First-principles data

BeCu2SiSe4 (I-42m) by r2SCAN meta-GGA => E_f -0.5 eV per atom
Cu2InGaSe3S (Cm) by PET-OMat-S (machine-learned potential) => vt (polycrystal) 2.184 km/s, ΘD (elastic) 256.0 K
MgHg4SSe4 (R3m) by PET-OMAD-S (machine-learned potential) => isotropic shear modulus μ (Hill approximation) 13.10 GPa, isotropic Young's modulus in the Voigt–Reuss–Hill (VRH) scheme 36.15 GPa, C11 73.53 GPa, C12 41.53 GPa, C13 36.16 GPa, C33 75.97 GPa
Bi2SeS (R3m) by optB88-vdW => electronic DOS in a window of about ±0.2 eV centered on the Fermi energy 0.392 states/eV per atom, average vF 7.010 10⁵ m/s
Li2AgZn (P4/mmm), at a pressure of 6 GPa by LDA (VWN) (remark: doubtful) => average vF 8.864 10⁵ m/s
HfPt2Cu (I4/mmm) by TM => atomic volume 15 Å³ per atom
CoAg3C6P6 (P-31m) by r2SCAN meta-GGA => mass density 2.970 g/cm³, mean nearest-neighbour (NN) spacing 1.747 Å, c lattice constant 7.834 Å, mean radius of the first coordination shell around the phosphorus site 1.582 Å
Hf5TiS6 (P-62m) by r²SCAN-L => atomic volume 17 Å³ per atom
Be3ZnS3Se (P3m1) by GGA-PBEsol => ΘD (elastic) 502.6 K
2H-YCuO2, (0001) biaxial strain, ε = -0.5% by r2SCAN meta-GGA (remark: without LO-TO splitting) => maximum zone-center phonon frequency (no LO-TO splitting) 734 cm^-1
LiFeF6 (P312), with the lattice vectors of LiRuF6 by HSE06 hybrid DFT => computed electronic band gap 4.0 eV
Ba2AgAs (R-3m) by HSE06 hybrid DFT => electron effective mass 0.33 m0